Dy3Se2Te (No. 71) by r2SCAN+rVV10 -> formation energy -1.86 eV per atom